DFT results

Formula  Space group  Method  Specific surface energy [J/m^2]
RaPd2P2 (111)  P4/nmm, No. 129  r²SCAN  0.56